Calculated properties

| compound | case | functional | remark | result |
|---|---|---|---|---|
| splitting of the germanium model compound Ge(GeH3)(OH)2-GeH3 at the Ge-Ge bond by the OH⁻ anion in water | associative attack at 1 molar etchant, with 6 more water molecules included explicitly | ωB97M-V/SMD//B3LYP-D4 | this method missed its lab check; ωB97M-V's barriers for Ge and SiGe are far above those from measured etch rates | Gibbs energy barrier at 25 °C (largest rise from the reactants or any minimum reached first) 65.7 kJ/mol; log10 of the Eyring rate per bond in s⁻¹ (25 °C, 1 mol/L of etchant) 1.3; log10 of the second-order Eyring rate constant per bond in L mol⁻¹ s⁻¹ (25 °C, dilute limit) 1.3 |
| Si(OH)2F–CH3 + H3PO4 (aqueous Si–C cleavage, low-k organosilicate cluster model) | associative attack at 1 molar etchant, with 3 more water molecules included explicitly | ωB97M-V/SMD//B3LYP-D4 | this method missed its lab check | Gibbs energy barrier at 25 °C (largest rise from the reactants or any minimum reached first) 170.1 kJ/mol; log10 of the Eyring rate per bond in s⁻¹ (25 °C, 1 mol/L of etchant) -17.0; log10 of the second-order Eyring rate constant per bond in L mol⁻¹ s⁻¹ (25 °C, dilute limit) -17.0 |
| aqueous cleavage of the Si-O bond of Si(CH2OH)(OH)2-OSiH3 (a cluster model of a low-k film or a silane's monolayer) by OH⁻ | associative attack at 1 molar etchant, with 3 more water molecules included explicitly | ωB97M-V/C-PCM//B3LYP-D4 | this method missed its lab check | Gibbs energy barrier at 25 °C (largest rise from the reactants or any minimum reached first) 46.7 kJ/mol; log10 of the Eyring rate per bond in s⁻¹ (25 °C, 1 mol/L of etchant) 4.6 |
| Ti–O bond cleavage in Ti(OH)3-OTi(OH)3 (a cluster model of TiO2) by HF in aqueous solution | explicit solvation by 6 further H2O, 1 mol dm⁻³ etchant, mechanism in which the metal first coordinates the new ligand | PBE0-D3(BJ)/SMD//B3LYP-D4 | this method missed its lab check; the metal has fewer neighbors than in many solids, so may react far more easily than its film; the metal may hold too few waters; ωB97M-V's barriers on metals are below measured ones; forms with a further bridge, which can be much lower, were left out | Gibbs energy barrier at 25 °C (largest rise from the reactants or any minimum reached first) 45.7 kJ/mol; log10 of the Eyring rate per bond in s⁻¹ (25 °C, 1 mol/L of etchant) 4.8 |
| Sc–N bond cleavage in ScF2(H2O)-NHSc(OH)2(H2O) (a cluster model of ScN) by H3PO4 in aqueous solution | explicit solvation by 3 further H2O, 1 mol dm⁻³ etchant, mechanism in which the metal first coordinates the new ligand | ωB97M-V/SMD//B3LYP-D4 | this method missed its lab check; the metal has fewer neighbors than in many solids, so may react far more easily than its film; the metal may hold too few waters; ωB97M-V's barriers on metals are below measured ones; forms with a further bridge, which can be much lower, were left out | Gibbs energy barrier at 25 °C (largest rise from the reactants or any minimum reached first, even off the path) 61.0 kJ/mol; log10 of the Eyring rate per bond in s⁻¹ (25 °C, 1 mol/L of etchant) 2.1 |
| aqueous cleavage of the Si-P bond of SiH2(OH)-PH2 (a cluster model of phosphorus-doped silicon) by HF with H3O⁺ | direct reaction with 1 molar preassociated etchant, no adduct formed, 3 added explicit waters, not the lowest path identified | DLPNO-CCSD(T)/CBS//B3LYP-D4 plus ωB97M-V/SMD solvation | this method missed its lab check; rough, as a constrained structure stands in for a saddle | Gibbs energy barrier at 25 °C (largest rise from the reactants or any minimum reached first) 78.6 kJ/mol |
| the aqueous cleavage of the Sc-N bond of Sc(OH)F(H2O)-NHSc(OH)2(H2O) (a cluster model of ScN) by F⁻ | 3 further explicit waters, etchant at 1 mol/L, a path on which the metal first binds the new group | LC-ωPBE-D3(BJ)/SMD//B3LYP-D4 | this method missed its lab check; the metal has fewer neighbors than in many solids, so may react far more easily than its film; the metal may hold too few waters; ωB97M-V's barriers on metals are below measured ones; forms with a further bridge, which can be much lower, were left out | Gibbs energy barrier at 25 °C (largest rise from the reactants or any minimum reached first) 49.0 kJ/mol; log10 of the Eyring rate per bond in s⁻¹ (25 °C, 1 mol/L of etchant) 4.2 |
| aqueous Ga–As oxidation reaction between H2O2 and the Ga(OH)2(H2O)–AsH2 molecular cluster model of GaAs | stepwise oxidative pathway, 1 M etchant, 6 added explicit waters | ωB97M-V/SMD//B3LYP-D4 | this method missed its lab check; probably too high, as this functional overestimates saddles with a long O-O bond; the metal has fewer neighbors than in many solids, so may react far more easily than its film; the metal may hold too few waters; ωB97M-V's barriers on metals are below measured ones | Gibbs energy barrier at 25 °C (largest rise from the reactants or any minimum reached first) 116.8 kJ/mol; log10 of the Eyring rate per bond in s⁻¹ (25 °C, 1 mol/L of etchant) -7.7 |
| aqueous cleavage of the Si-O bond of Si(C(CH3)3)(OH)2-OSiH3 (a cluster model of a low-k film or a silane's monolayer) by acid hydrolysis with H3O⁺ | associative attack at 1 molar etchant, with 3 more water molecules included explicitly | PBE0-D3(BJ)/SMD//B3LYP-D4 | this method missed its lab check; probably too high, as the hydronium must stay beside the bond | Gibbs energy barrier at 25 °C (largest rise from the reactants or any minimum reached first) 105.2 kJ/mol; log10 of the Eyring rate per bond in s⁻¹ (25 °C, 1 mol/L of etchant) -5.6 |
| acid hydrolysis of the Si–Br bond in Si(SiH3)3–Br (a cluster model of halogen-etched silicon) by H3O⁺ in aqueous solution | 1 extra explicit H2O, 1 M etchant, associative mechanism | DLPNO-CCSD(T)/CBS//B3LYP-D4 plus ωB97M-V/SMD solvation | this method missed its lab check; rough, as its top isn't a saddle; with so few waters the barrier may be far off | Gibbs energy barrier at 25 °C (largest rise from the reactants or any minimum reached first) 124.4 kJ/mol; log10 of the Eyring rate per bond in s⁻¹ (25 °C, 1 mol/L of etchant) -9.0 |
| aqueous H2O2 oxidation of Si–H in Si(SiH3)2F-H with HCl present, a cluster model of Si | stepwise oxidation by 1 molar preassociated etchant with 3 added explicit waters | ωB97M-V/SMD//B3LYP-D4 | this method missed its lab check | Gibbs energy barrier at 25 °C (largest rise from the reactants or any minimum reached first) 114.8 kJ/mol; log10 of the Eyring rate per bond in s⁻¹ (25 °C, 1 mol/L of preassociated etchant) -7.3 |
| Si–N bond cleavage in SiF3-N(CH3)2 (a cluster model of SiCN) by HF in aqueous solution | with 3 extra explicit water molecules and 1 M etchant, via an associative route other than the lowest route identified | DLPNO-CCSD(T)/CBS//B3LYP-D4 plus ωB97M-V/SMD solvation | this method missed its lab check; rough, as a constrained structure stands in for a saddle; ωB97M-V's Si-N barriers are far below those from measured etch rates | Gibbs energy barrier at 25 °C (largest rise from the reactants or any minimum reached first) 63.4 kJ/mol |
| the aqueous oxidation of the Si-H bond of Si(OSiH3)(SiH3)2-H (a cluster model of silicon's native oxide) by H2O2 with HCl | 3 further explicit waters, etchant at 1 mol/L, its parts already together, an alternative to the lowest path found, one-step oxidation | PBE0-D3(BJ)/SMD//B3LYP-D4 | this method missed its lab check | Gibbs energy barrier at 25 °C (largest rise from the reactants or any minimum reached first) 109.3 kJ/mol |
| H3PO4 etching of the Sn-O bond of the Sn(OH)3-OIn(OH)2(H2O) cluster (model of an In, Ga, Zn or Sn oxide, e.g. IGZO or ITO) in water | 1 M etchant, 3 extra explicit solvent waters, competing path to the lowest found, bond from metal to incoming group forms first | ωB97M-V/SMD//B3LYP-D4 | this method missed its lab check; the metal has fewer neighbors than in many solids, so may react far more easily than its film; the metal may hold too few waters; ωB97M-V's barriers on metals are below measured ones; forms with a further bridge, which can be much lower, were left out | Gibbs energy barrier at 25 °C (largest rise from the reactants or any minimum reached first) 62.9 kJ/mol |
| the aqueous cleavage of the Si-C bond of SiF3-CH2F (a cluster model of a low-k film, as made or after a plasma) by acid hydrolysis with H3O⁺ | 3 further explicit waters, etchant at 1 mol/L, associative path | ωB97M-V/SMD//B3LYP-D4 | this method missed its lab check; probably too high, as the hydronium must stay beside the bond | Gibbs energy barrier at 25 °C (largest rise from the reactants or any minimum reached first) 169.9 kJ/mol; log10 of the Eyring rate per bond in s⁻¹ (25 °C, 1 mol/L of etchant) -17.0; log10 of the second-order Eyring rate constant per bond in L mol⁻¹ s⁻¹ (25 °C, dilute limit) -17.0 |
| acetic acid-assisted hydrolysis of the Si-N bond of Si(OH)3-N(SiH3)2 (a cluster model of silicon nitride) in aqueous solution | with 3 extra explicit water molecules and 1 M etchant, via an associative route other than the lowest route identified | LC-ωPBE-D3(BJ)/SMD//B3LYP-D4 | this method missed its lab check; ωB97M-V's Si-N barriers are far below those from measured etch rates | Gibbs energy barrier at 25 °C (largest rise from the reactants or any minimum reached first) 83.7 kJ/mol |